r2SCAN-D4/SMD//B3LYP-D4 with 12 explicit outer waters predicts that the aqueous equilibrium [Au(H2O)2]⁺ + C2O4²⁻ ⇌ [Au(C2O4)(H2O)]⁻ + H2O (ligand, in any protonation state: oxalate) (remark: the same calculation in ωB97M-V/SMD missed its lab check; the method's mean absolute error on like measurements is 1.9 log units) has a log10 of the complex formation constant at 25 °C of 4.2.

HSE06 on r2SCAN geometries gives an In atom (neighbours O at 2.11, 2.15, 2.26, 2.31 and 2.38 Å; nearest metal Zn at 2.92 Å; 5.19 Å from the defect) with the most spin in its sphere at an O vacancy holding one H (charge 0; as H on metal; the missing O was bonded to 2 In and 2 Zn; nearest metals In at 2.0 Å, Zn at 2.1 Å, In at 2.2 Å, Zn at 2.3 Å and Zn at 3.0 Å) in amorphous In-Zn oxide (In:Zn = 1:1) (remark: a learned potential made the glass; it may ionize in a larger cell; this form is never the stable one in HSE06) a s-projected atomic spin population (PAW sphere) of 0.077 electrons, a p-orbital spin population in the atom's PAW sphere of 0.059 electrons and a d-orbital spin population in the atom's PAW sphere of 0.013 electrons.

r2SCAN + Boltzmann transport with a constant relaxation time predicts that LuNi2B2C in I4/mmm (r2SCAN structure) (remark: this method missed its lab check on Hall coefficients for a constant mean free path) has an initial slope dρ_H/dB of the ordinary Hall resistivity for B ∥ a at 295 K (negative if electron-like) of -1.44 ×10⁻¹⁰ m³/C, a R_H (ordinary, B → 0, B ∥ c, T = 295 K, negative if electron-like) of -1.57 ×10⁻¹⁰ m³/C and an ordinary ⟨R_H⟩ (295 K, B → 0, orientation average) of -1.49 ×10⁻¹⁰ m³/C.

r2SCAN gives an O atom (bonded to 2 Ga and 2 Zn; to 2 Ga and 1 Zn without the defect; 2.49 Å from the defect) at an O vacancy (charge 0; the missing O was bonded to 2 Ga and 2 Zn; nearest metals Ga at 1.4 Å, Ga at 1.6 Å, Zn at 2.1 Å, Zn at 2.6 Å and Ga at 3.4 Å) in amorphous Ga-Zn oxide (Ga:Zn = 2:1) (remark: not checked against measurements; a learned potential made the glass; with the core hole its sign may differ) an initial-state O 1s binding energy relative to the average for oxygen in the defect-free film of 0.44 eV and an initial-state oxygen 1s core-electron binding energy minus that of the same atom without the defect of 0.28 eV.

r2SCAN+rVV10//rev-vdW-DF2 predicts that breakdown of CHCNCH already adsorbed on ruthenium (101̄1) into CHNC* and CH* (remark: not checked against measurements) has an energy of reaction with all species adsorbed separately of -1.01 eV.

r2SCAN predicts that the In–C complex (In(Si)–Cᵢ) in silicon-I (charge -1) (remark: such values missed their lab check; one k-point can split like atoms by about 0.3 eV; the frozen core may make Si's shifts 10 to 20% too large) has an initial-state Si 2p core-level shift ΔE_B with respect to the perfect crystal for the atom at 1.2 Å from the defect centre of -0.25 eV, an initial-state Si 2p core-level shift ΔE_B with respect to the perfect crystal for the atom at 1.6 Å from the defect centre of -0.21 eV, an initial-state Si 2p core-level shift ΔE_B with respect to the perfect crystal for the atom at 3.0 Å from the defect centre of -0.37 eV, an initial-state Si 2p core-level shift ΔE_B with respect to the perfect crystal for the atom at 3.1 Å from the defect centre of -0.36 eV, an initial-state Si 2p core-level shift (CLS) in binding energy vs. pristine bulk, mean over 2 atoms 3.3 Å from the defect centre of -0.40 eV and an initial-state Si 2p core-level shift (CLS) in binding energy vs. pristine bulk, mean over 2 atoms 3.6 Å from the defect centre of -0.69 eV.

CCSD(T)//ωB97X-D3(BJ) predicts that the gas-phase dissociative ionization e⁻ + MnI(CO) → MnI⁺ + CO + 2 e⁻ (remark: not checked against measurements; spin-contaminated) has a thermodynamic threshold energy at 0 K of 8.02 eV.

r2SCAN on r2SCAN+rVV10 geometries gives an N atom (in C8H21HfN2O2; bonded to 2 C and Hf; one of 2 alike) of the adsorbed product of the step O-Hf(NEtMe)3* + glycol → O-Hf(NEtMe)2(OCH2CH2OH)* + HNEtMe (earlier: Hf(NEtMe)4 binds at O-H and loses NEtMe as HNEtMe) on α-cristobalite SiO₂ (101) with silanol number α_OH = 4.9 nm⁻² (single silanols) (coverage 0.61 per nm²) (remark: the product may have lower forms) a ground-state Bader charge of N of -1.29 e, a final-state partial charge on N from Bader analysis, including the charge of the core hole of -1.19 e, an adsorbate Bader electron gain in the core-hole state (overstates charge transfer) of 0.12 and an initial-state N 1s CLS range over like atoms (max − min) of 0.31 eV.

r2SCAN+rVV10 predicts that H2S adsorbed on Ge(100)-(2×1), with one OH and one H on each dimer, and every OH on the same side of the row (coverage 0.78 per nm², intact) has a deformation energy of the surface of 0.08 eV, a deformation energy of the adsorbate of 0.01 eV, an E_int between the deformed adsorbate and surface of -0.55 eV, a nonlocal correlation contribution to the adsorption energy (dispersion) of -0.15 eV, a ΔZPVE upon adsorption of 0.06 eV and a maximum harmonic frequency of the adsorbate of 2659 cm^-1.

r2SCAN predicts that diffusion of the Al self-interstitial along the Σ5 (310)[001] symmetric tilt grain boundary in θ-CuAl2 (remark: not checked against measurements; the defect's lowest form includes an antisite, and might come apart) has a defect formation energy at the boundary minus that of the same defect in bulk CuAl₂ of -1.05 eV.

HSE06 on r2SCAN geometries gives bulk GaN (P63mc) in which selenium occupies 6.25% of the nitrogen positions (impurity density 2.7×10²¹ cm⁻³) (periodic array of neutral dopants, at the undoped r2SCAN lattice, no spin-orbit coupling) (remark: not checked against measurements) a theoretical undoped band-gap energy E_g0 of 3.199 eV.

PBEsol ΔSCF on r2SCAN+rVV10 geometries predicts that a C atom (in C3H9Si; bonded to 3 H and Si; one of 3 alike) of the adsorbed product of the step O-H* + SiMe3(NMe2) → O-SiMe3* + HNMe2 on (0001)-oriented wurtzite-phase ZnO, surface-hydroxylated to 5.6 bridging OH groups/nm² (coverage 0.92 per nm²) (remark: its lab check passed, but had no case like this; the slab has an unscreened polarization field; the slab's own field lowers the top's lines by roughly 0.2 eV against the substrate's; the product may have lower forms) has a BE(C 1s) relative to E_vac of the surface prior to adsorption (single-line experimental calibration) of 287.78 eV.

ωB97M-V//ωB97X-D3(BJ) predicts that gas-phase bond cleavage in PO₂I⁻ yielding PO₂ + I⁻ (remark: not checked against measurements) has an E_diss at 0 K of 1.55 eV.

r2SCAN+rVV10 predicts that polar orthorhombic (Pca21) HfO2 with Y on 3.12% of the cation sites and Nb on 3.12% of the cation sites (stress-free, one quasi-random Hf30YNbO64 cell, uniform polarization reversal with oxygen crossing the cation planes, through Pbcm) has a cell volume per cation at the saddle point of 32.41 Å³ and a theoretical band gap E_g (at the transition state) of 3.73 eV.

HSE06 on r2SCAN geometries predicts that an O atom (of a hydroxyl; neighbours Zn at 2.04 Å (which has 6 O), Zn at 2.06 Å (4 O), In at 2.24 Å (6 O); H at 0.975 Å; 0.98 Å from the defect) at interstitial H (charge +1; as a hydroxyl; nearest metals Zn at 2.4 Å, Zn at 2.5 Å, Ga at 2.6 Å, In at 2.8 Å and Zn at 2.8 Å) in InGaZnO₄ (amorphous, quench rate = 270 K/ps) (remark: such values missed their lab check; a learned potential made the glass; includes a lasting rearrangement of the glass) has a C_Q(¹⁷O) of -5.67 MHz and an EFG tensor asymmetry of 0.39.

r2SCAN gives an O atom (bonded to 1 In and 2 Ga; 2.69 Å from the defect) at an O vacancy holding one H (charge +1; as H on metal; the missing O was bonded to 3 In and 1 Ga; nearest metals In at 2.0 Å, In at 2.2 Å, In at 2.3 Å, Ga at 2.9 Å and In at 3.7 Å) in amorphous In-Ga oxide (In:Ga = 3:1) (remark: not checked against measurements; a learned potential made the glass; without the cell's charged background, about 0.2 eV higher per unit of positive charge; with the core hole its sign may differ) an initial-state O 1s binding energy relative to the average for oxygen in the defect-free film of -0.17 eV and an initial-state oxygen 1s core-electron binding energy minus that of the same atom without the defect of -0.04 eV.